Computed values

| formula | space group | case | functional | remark | result |
|---|---|---|---|---|---|
| Zr4AuIn3 | P4/mmm, #123 | Ta_Zr defect (next to 8 In and 4 Zr), 1 of 16 replaced | DFT-r2SCAN | - | density of electronic states g(E) within roughly 0.4 eV on either side of the Fermi level 0.621 states/eV per atom |
| Pt3In | I4/mmm | (100) surface, 8.1 Å film | DFT-HSE06 | doubtful: it includes the strain energy of another functional's geometry | surface energy 1.61 J m-2 |
| CaHfCu4Al2 | P-6m2, #187 | Mo_Hf defect, 1 of 4 replaced | AM05 | - | density of electronic states g(E) within roughly 0.4 eV on either side of the Fermi level 0.431 states/eV per atom |
| MgRuO4 | P2/c | (001) surface, 7.6 Å film | HSE03 | doubtful | calculated energy band gap 0.71 eV |
| Sr2CuCrO3S | P4/nmm, #129 | - | r2SCAN+rVV10 | - | highest spin moment of any atom 2.433 μB |
| Li2YO6I | R-3, #148 | Te_I defect, 1 of 4 replaced | mBEEF | - | total spin moment per cell 1 μB; highest spin moment of any atom 0.134 μB |
| LaZn5Ga7 | C2, #5 | neutral Vac_Zn defect (next to 6 Ga and 4 Zn), relative to the pure elements, supercell of 26 atoms | DFT-r2SCAN | - | formation energy E_f -0.09 eV |
| Ta2Ru5Al3 | P-1, #2 | neutral Al_Ta defect, relative to the pure elements, supercell of 30 atoms | DFT-PBEsol | - | formation energy E_f 0.05 eV |
| BaPtTe | P6_3/mmc, #194 | - | DFT-PBEsol | - | Hill shear modulus 28.31 GPa; polycrystalline Young's modulus (Hill) 74.10 GPa; second-order elastic constant C11 129.1 GPa; second-order elastic constant C12 74.19 GPa; second-order elastic constant C13 35.36 GPa; second-order elastic constant C33 74.46 GPa |
| YBiO4 | P2/c | - | HISS | - | calculated energy band gap 2.93 eV |
| In4Se3S2 | C2/m, #12 | - | BEEF-vdW | - | density of electronic states g(E) within roughly 0.4 eV on either side of the Fermi level 0.247 states/eV per atom |
| CaLa3Pt2 | Pmc21 | neutral La-on-Ca antisite, 24-atom cell | HISS | - | density of electronic states g(E) within roughly 0.4 eV on either side of the Fermi level 0.756 states/eV per atom |
| ordered Mg0.5Cd0.5S | Pna2_1, #33 | (010) surface, 12.2 Å slab | TPSS | - | ionization potential 6.35 eV |
| La2Ru3Ni | R-3m, #166 | - | N12 | - | atomic volume 17.9 A^3/atom |
| Mg3RuZn8 | P3m1, #156 | neutral Vac_Mg defect (next to 4 Mg and 12 Zn), relative to the pure elements, supercell of 36 atoms | r2SCAN+SOC | - | formation energy E_f 1.39 eV |
| CsPo | P6_3/mmc, #194 | - | DFT-PBEsol | - | min. optical phonon freq. at Γ (imag. as negative) -47.91 cm^-1 |
| Ca2RhAl3 | R-3m | Sr substituting for Ca, 1 in 8 | BEEF-vdW | - | density of electronic states g(E) within roughly 0.4 eV on either side of the Fermi level 0.517 states/eV per atom |
| CrAg3Se4 | P-43m, #215 | - | vdW-DF | - | density of electronic states g(E) within roughly 0.4 eV on either side of the Fermi level 0.541 states/eV per atom; spin polarization ratio near the Fermi energy 43.59 %; highest spin moment of any atom 1.836 μB |
| NbRh2Al | P4/mmm, #123 | neutral Vac_Al defect, supercell size: 32 atoms | DFT (LDA) | - | density of electronic states g(E) within roughly 0.4 eV on either side of the Fermi level 0.654 states/eV per atom |
| Pb4Se3Te | Fmmm | - | DFT-r2SCAN | - | ΔHf -0.62 eV/atom |
| La4Zr3O12 | R-3, #148 | neutral La_Zr defect (site 2 of 2), relative to the pure elements, supercell of 38 atoms | BLYP | doubtful: it includes the strain energy of another functional's geometry | formation energy E_f 4.18 eV |
| ScAl2Si | P4/mmm, #123 | Ga_Al defect, 1 of 16 replaced | DFT-PBEsol | - | density of electronic states g(E) within roughly 0.4 eV on either side of the Fermi level 0.401 states/eV per atom |
| Y3CuO | Cmcm | (100) surface, 3.6 Å film | DFT-PBEsol | - | calculated energy band gap 0.00 eV |
| MgTi2Ir2 | - | (101)-oriented slab, ≈11-Å-thick layer with the outermost Ir substituted by Co, indices in the ordered crystal's lattice basis | optB88-vdW | - | density of electronic states g(E) within roughly 0.2 eV on either side of the Fermi level 0.812 states/eV per atom |
| A15 Nb3Al | Pm-3n | Cd substituting for Nb, 1 in 24 | DFT-r2SCAN | - | a 5.192 angstrom; ⟨dNN⟩ (dopant site, 14-fold coordination) 3.065 angstrom; relative change in mean atomic volume 0.507 % |
| MgVPd14 | P4/mmm, #123 | Cu_Pd defect (site 1 of 5), 1 of 28 replaced | r2SCAN+D3(BJ) | - | density of electronic states g(E) within roughly 0.4 eV on either side of the Fermi level 1.096 states/eV per atom; spin polarization ratio near the Fermi energy 19.14 %; highest spin moment of any atom 1.744 μB |
| Sc3BC3 | - | (110)-oriented slab, ≈12-Å-thick layer with the outermost Sc substituted by Mg, indices in the ordered crystal's lattice basis | DFT-PBEsol | - | average distance from each atom to its closest neighbor 1.867 angstrom; vertical distance between the top and bottom atoms 9.631 angstrom; dNN between a substituted site and the rest of the film 2.110 angstrom |
| Hf4C3N | P4/mmm, #123 | - | r2SCAN+SOC | - | density of electronic states g(E) within roughly 0.2 eV on either side of the Fermi level 0.165 states/eV per atom |
| Ti2TaCo3 | P4/mmm, #123 | - | SevenNet-l3i5 (machine-learned potential) | - | bulk modulus 166 GPa |
| Sc2FeIn | P4/mmm | (110) surface, 4.5 Å film | DFT (LDA) | - | electron work function 3.03 eV |
| CdHg3Te4 | R3m | - | PET-OMat-S (machine-learned potential) | - | atomic volume 36.9 A^3/atom |
| TiBi2 | Fddd, #70 | - | DFT-r2SCAN | - | ΔHf -0.16 eV/atom |